Computed values

formula  symmetry  case  theory  remark  result
complex formed between CH₃CH₂OH and SiH(NH₂)₃ in the gas phase before they react to yield H₂ and Si(NH₂)₃(OCH₂CH₃)  -  singlet; second reactant: a molecular model of a hydride on nitride; surface modeled: silicon nitride  PBE0-D3(BJ)//ωB97X-D3(BJ)  not checked against measurements  298 K enthalpy referenced to the isolated reactants -30.1 kJ/mol
scission of SiClI* into SiCl* and I* on the (100) face of the δ phase of Ni₂Si terminated by Ni (axes b < a < c)  -  -  harmonic transition-state theory on r2SCAN+rVV10//rev-vdW-DF2  the same calculation in rev-vdW-DF2 missed its lab check on barriers; an adsorbate has partly split; the saddle has no imaginary mode on a rigid slab  log10 of the forward rate constant in s⁻¹ at 200 °C 7.1; log10 of the forward rate constant in s⁻¹ at 300 °C 8.1; log10 of the forward rate constant in s⁻¹ at 400 °C 8.8
OH⁻-induced Si–Si cleavage of Si(OH)F₂-SiH₃ in water (cluster model for Si)  -  3 additional explicit H₂O, etchant at 1 mol L⁻¹, associative reaction path  ωB97M-V/C-PCM//B3LYP-D4  this method missed its lab check  Gibbs energy of activation at 25 °C taken as the largest increase from the reactants or any preceding minimum 45.7 kJ/mol; log10 of the pseudo-first-order Eyring rate constant per bond in s⁻¹ at 25 °C and 1 mol/L etchant 4.8
ScRuP  P6̄2m  DFT-r2SCAN optimised crystal structure  HSE06 + Boltzmann transport with a constant relaxation time  the same calculation in r2SCAN missed its lab check on Hall coefficients for a constant mean free path; so anisotropic that a polycrystal's value can lie far from the mean  weak-field ordinary Hall coefficient at 295 K with the magnetic field along the a axis -0.678 ×10⁻¹⁰ m³/C; weak-field ordinary Hall constant at 295 K for a c-axis field (positive if hole-like) 38.8 ×10⁻¹⁰ m³/C; low-field ordinary Hall constant at 295 K, averaged over field directions (positive if hole-like) 12.5 ×10⁻¹⁰ m³/C
monoclinic hafnium oxide  P2₁/c  Hf-site Al paired with O-site N, charge +3, at a 3-fold site of O, C1 symmetry, local vibrational mode: the 2nd highest of 2, an asymmetric O-N-O stretch  HSE06 at r2SCAN's lattice  its lab check passed, but had no case like this  harmonic wavenumber 1078 1/cm
α-alumina  R3̄c  Al-site Ca, total magnetic moment 1 μB for q = 0 and 0 μB for q = -1  r2SCAN meta-GGA  from an extrapolated curve; such barriers missed their lab check, and real ones can be far lower  classical h⁺ capture barrier (CCD curve crossing, q_initial = -1) 0.01 eV; Marcus activation energy for hole capture by the defect in charge state -1 0.03 eV
the reaction Ru(CH2CHCHCH2)(PhEt)* → Ru(CH2CHCHCH2)* + PhEt* on Ru(0001)  -  PhEt: ethylbenzene  optB88-vdW//rev-vdW-DF2  the same calculation in rev-vdW-DF2 missed its lab check  E_a from the adsorbed reactant 0.11 eV; E_a,app (from the gas-phase reactant) -3.15 eV
amorphous mixed oxide of indium, gallium and zinc in the atomic proportions 2:1:2  -  Ga atom (bonded to 4 O; 3.35 Å from the defect) at an O vacancy holding one H (charge -1; as H on metal; the missing O was bonded to 3 In and 1 Ga; nearest metals Ga at 1.6 Å, In at 2.2 Å, In at 2.4 Å, In at 2.5 Å and Ga at 3.4 Å)  r2SCAN meta-GGA  such values missed their lab check; a learned potential made the glass; it may ionize in a larger cell; metals trap two of the electrons, and in HSE06 such forms are almost never as stable as charge +1; includes a lasting rearrangement of the glass  nuclear quadrupole coupling constant C_Q of ⁷¹Ga 21.1 MHz; quadrupolar asymmetry 0.78
gas-phase dissociation NiCp → Ni + Cp  -  -  B2GP-PLYP-D3(BJ)//ωB97X-D3(BJ)  not checked against measurements  bond dissociation energy at 0 K 2.89 eV
(100) facet of HfF₄  -  ligand transfer F* + Si(CH3)4 → CH3* + SiF(CH3)3, which hands CH3 to a top Hf atom (originally bonded to 6 F), 1.52 nm² surface cell  ωB97M-V//r2SCAN+rVV10  r2SCAN+rVV10 missed its lab check on barriers  intrinsic barrier from the adsorbed state 1.37 eV; E_TS relative to the separated reactants 0.79 eV; reverse barrier height referenced to the adsorbed products 1.21 eV; largest cumulative energy rise from any state to a later one on the reaction and desorption pathway 1.37 eV
N on O's site in amorphous InGaZnO4 of low density (4.75 g/cm³)  -  -  DD-PBE0  a learned potential made the glass; not checked against measurements, and a related check on crystals missed  site-to-site spread (1σ) in the reaction energy of filling V_O from ½N₂ (empty q = 0, filled q = -1, E_F at the CBM) 0.63 eV
monoclinic gallium oxide  -  Ga-site La, octahedral Ga site, neutral charge state, defect concentration 1 × 10²⁰ cm⁻³, lattice parameters b < c < a  PBEsol (partly with r2SCAN force constants) + T-matrix and Boltzmann transport  the same calculation in r2SCAN missed its lab check  lattice thermal conductivity κ_lat in the [100] direction at 300 K 8.93 W/mK; lattice thermal conductivity along the b axis at 300 K 14.8 W/mK; lattice contribution to the thermal conductivity normal to both the a and b axes at 300 K 11.0 W/mK
In-Zn-O in the amorphous phase (In:Zn at. ratio 1:5)  -  O atom (bonded to 1 In and 4 Zn; to 4 Zn without the defect; 3.43 Å from the defect) at an O vacancy holding one H (charge -1; as H on metal; the missing O was bonded to 4 Zn; nearest metals Zn at 1.8 Å, Zn at 1.9 Å, Zn at 2.4 Å, Zn at 2.6 Å and Zn at 3.2 Å)  HSE06 on r2SCAN geometries  such values missed their lab check; a learned potential made the glass; it may ionize in a larger cell; metals trap two of the electrons, and in HSE06 such forms are almost never as stable as charge +1  ¹⁷O C_Q 1.24 MHz
initially bare Si(100), with buckled dimers (p(2×2)), after adsorbing 3.4 F per nm²  -  1.18 nm² cell  HSE06//r2SCAN+rVV10  r2SCAN+rVV10 missed its lab check on level shifts  highest occupied state of the slab relative to the vacuum level -6.13 eV; E_CBM − E_vac of the slab -5.08 eV
aqueous oxidation of the Si-Si bond of SiH2-SiH2 in the ring SiH2(SiH2)5 (a cluster model of amorphous silicon) by HO2⁻  -  microsolvated by 3 additional H2O, c(etchant) = 1 mol/L, oxidation in multiple steps  ωB97M-V/C-PCM//B3LYP-D4  this method missed its lab check; the change with temperature is unreliable  log10 of the pseudo-first-order Eyring rate constant per bond in s⁻¹ at 80 °C and 1 mol/L etchant 5.1
gaseous RhH2Cl⁻  -  doublet, anion of: chlorodihydridorhodium  ωB97X-D3(BJ)  -  ZPE 0.350 eV
isolated Sn atom on a suspended pristine 1H-MoS₂ monolayer  -  -  rev-vdW-DF2 on r2SCAN+rVV10 geometries  not checked against measurements; assumes that the spin changes freely  penetration barrier through the sheet from the landing site 6.20 eV
gaseous NbO(OMe)3⁺  -  doublet, cation of: trimethoxooxoniobium  ωB97X-D3(BJ)  -  ZPE 3.495 eV
HCl adsorbed on α-quartz SiO2(10-10) with 7.6 vicinal silanols per nm²  -  molecularly adsorbed at 0.76 per nm²  RPBE-D3//r2SCAN+rVV10  the same calculation in r2SCAN+rVV10 missed its lab check  adsorption energy, negative when adsorption is favourable -0.30 eV
one oxygen atom introduced into the amorphous Ta₅₀Si₂₀N₃₀ structure  -  one cell, most stable site, distances to neighboring Ta atoms 1.98, 2.08, 2.18 and 2.33 Å, without ZPE correction  r2SCAN meta-GGA  not checked against measurements; the glass itself settled at a site, which makes this unsure; a learned potential made the glass  dissolution energy per atom from gaseous triplet O₂ at the most stable site -3.52 eV
an interstitial H2 molecule in amorphous In-Ga oxide (In:Ga = 2:1)  -  Fermi level at the conduction band minimum, against H2 gas  DD-PBE0  a learned potential made the glass; not checked against measurements  SD of ΔE_f over void-adjacent sites (q = 0, no H₂ dissociation) 0.12 eV
In-Zn-O in the amorphous phase (In:Zn at. ratio 1:3)  -  Zn atom (neighbours O at 2.02, 2.05, 2.06 and 2.24 Å; H at 1.76 Å; nearest metal Zn at 2.76 Å; 1.76 Å from the defect) at interstitial H (charge 0; as H on metal; nearest metals Zn at 1.7 Å, Zn at 1.8 Å, Zn at 2.5 Å, Zn at 2.8 Å and Zn at 2.8 Å)  LAK on r2SCAN geometries  a learned potential made the glass; the structure isn't a minimum in HSE06; this form is never the stable one in HSE06  s-projected atomic spin population (PAW sphere) -0.007 electrons; n_p↑ − n_p↓ within the atomic PAW sphere 0.018 electrons; d contribution to the atomic spin moment inside the PAW sphere 0.046 electrons
interstitial molecular O₂ in amorphous indium gallium oxide (In:Ga = 3:1)  -  charge -2, as a peroxide ion, with O bonded to In at 2.18 Å, In at 2.26 Å, and O bonded to Ga at 2.05 Å, In at 2.15 Å  r2SCAN meta-GGA  a learned potential made the glass  length of the O-O bond 1.462 Å; maximum harmonic wavenumber ν̃_max of the defect atoms, host held fixed 904 1/cm; avg. Bader charge per atom of that O -0.72 e
Al(C2H5)Cp adsorbed on Al-terminated γ-TiAl(110)  -  -  RPBE//rev-vdW-DF2  the same calculation in rev-vdW-DF2 missed its lab check; some starts fell apart, so it may be short-lived  formation energy referenced to solid Al and gas-phase CH₄ and H₂ 7.87 eV
bare WC(0001), ending in W  -  reaction Ru(EtCp)2 → C14H17Ru* + H* (by C-H scission; Ru(EtCp)2 = bis(ethylcyclopentadienyl)ruthenium) at a full inhibitor layer of aniline (bound by aniline → C6H6N* + ½ H2; 3.4 per nm²), A = 0.88 nm², P = 10 Pa  transition-state theory on optB88-vdW//r2SCAN+rVV10  not checked against measurements; an unconfirmed saddle; other bonds change too; with estimated vibrations  decadic logarithm of the reverse reaction rate constant, k in s⁻¹, at 250 °C 7.5; log10 of the reactive sticking probability at 250 °C -7.7
Nb5Si3  I4/mcm  -  RPBE//rev-vdW-DF2  -  heat of formation at 298 K from harmonic phonons -0.675 eV atom⁻¹
F on O's site in amorphous Ga-Zn oxide (Ga:Zn = 1:2)  -  charge +1, as a fluoride ion, with F bonded to Zn at 1.97 Å, Zn at 2.06 Å, Zn at 2.11 Å  r2SCAN meta-GGA  a learned potential made the glass  maximum harmonic wavenumber ν̃_max of the defect atoms, host held fixed 374 1/cm; Bader charge on that F atom -0.78 e
the Al adatom on fcc Al(111)  -  ideal cut  RPBE + transition-state theory with r2SCAN vibrations  the same calculation in r2SCAN missed its lab check; the barrier is too low for transition-state theory  log10 of the defect diffusion coefficient in cm²/s at 300 °C -3.2; log10 of the surface-layer thickness times mass-transport surface diffusivity, δD_s, in cm³/s at 100 °C -21.5; log10 of the surface-layer thickness times mass-transport surface diffusivity, δD_s, in cm³/s at 300 °C -17.4; log10 of the surface-layer thickness times mass-transport surface diffusivity, δD_s, in cm³/s at 400 °C -16.3
gas-phase dissociative electron attachment e⁻ + SiH3CH2SiH2Me → SiH2Me + CH2SiH3⁻  -  parent molecule: 1,3-disilabutane  ωB97M-V//ωB97X-D3(BJ)  not checked against measurements  E_th (thermochemical, 0 K) 2.83 eV
Ce-doped polar orthorhombic Hf₀.₅Zr₀.₅O₂ (Pca2₁) with Ce on 6.25% of cation sites  -  0% biaxially strained (001) film, disorder represented by a single Hf₁₅Zr₁₅Ce₂O₆₄ SQS, concerted polarization flip via Pbcm as the oxygens pass between cations from one side of their plane to the other  r2SCAN meta-GGA  not checked against measurements  activation barrier for ferroelectric switching 162.1 meV per formula unit; relative energy of the reversed state (initial state = 0, dopants not redistributed) 0.0 meV per formula unit; P_s = ΔP/2 along the c axis 70.2 μC/cm2
polar Pca2₁ phase of ZrO₂ with 3.12 cat.% Ca and compensating vacancies on 1.56% of O sites  -  0% biaxially strained (001) film, disorder represented by a single Zr₃₁CaO₆₃ SQS, concerted polarization flip via Pbcm as the oxygens pass between cations from one side of their plane to the other  r2SCAN+rVV10  this method missed its lab check; real films switch at far lower fields  intrinsic switching field from the maximum slope of the energy path, forward 14.8 MV/cm; backward intrinsic coercive field (maximum-slope estimate from the switching path) 14.8 MV/cm
clean RuAl(110) surface  -  surface Ru atom (bonded to 6 Al and 4 Ru, and to Cl of the adsorbate; level with the adsorbate-free surface's top heavy atom; one of 2 alike) beside reacted NbCl5 (split into Cl3Nb (on Al and Ru) and 2 × Cl (on Al and Ru)), at a coverage of 1.00/nm²  RPBE ΔSCF on r2SCAN+rVV10 geometries  its lab check passed, but had no case like this; its calibration, in a metal, may not carry over; other products may be lower  binding energy of the Ru 3d5/2 photoemission line (zero at the Fermi level, calibrated using one measured line) 278.70 eV